Calculated properties

| Formula | Space group | Case | Theory | Remark | Result |
|---|---|---|---|---|---|
| orthorhombic lanthanum titanium trioxide | Pnma, no. 62 | Mn substituting for Ti (Mn_Ti), 1 of 8 replaced | DFT (PBEsol) | doubtful: the cells may be in different spin or electronic states, so their differences needn't come from the stated change | electronic density of states near the Fermi level (within about 0.4 eV) 0.426 states/eV per atom |
| orthorhombic Al2 Ti1 | Cmmm, no. 65 | Mn substituting for Al (Mn_Al) (site 1 of 3), 1 of 24 replaced | DFT (r2SCAN) | - | unit cell dimension a 3.920 Å; lattice constant b 12.06 Å; c 3.979 Å; average distance from the impurity site to the 12 nearest atoms 2.778 Å; relative change in mean atomic volume -0.269 % |
| tetragonal Nb1 Pd14 Sc1 | P4/mmm, no. 123 | Pt substituting for Pd (Pt_Pd) (site 2 of 5), 1 of 28 replaced | r²SCAN+SOC | doubtful: it includes the strain energy of another functional's geometry | substitution energy 0.01 eV |
| triclinic Ge3 S1 Sn3 Te5 | P1, no. 1 | neutral vacancy on the Sn sublattice (V_Sn) (next to 6 Te), 24 atoms/cell | DFT (PBEsol) | - | calculated widest band gap in the vicinity of the Fermi level 0.402 eV; calculated HOMO-LUMO gap 0.000 eV |